DFT results

bare (010) surface of NiSi (space group Pnma, b < a and b < c), surface Ni atom (bonded to 5 Si, and to N of the adsorbate; 1.7 Å below the adsorbate-free surface's top heavy atom) beside reacted NO (split into N (on Ni and Si) and O (on Si)), adsorbed at a surface density of 0.89 × 10¹⁴ per cm²; PBEsol ΔSCF on r2SCAN+rVV10 geometries (remark: its lab check passed, but had no case like this; the thin slab distorts; the surface is metastable, as it has a lower form; other products may be lower); E<sub>B</sub>(Ni 2p3/2) − E<sub>B</sub>(substrate Ni 2p3/2): -0.46 eV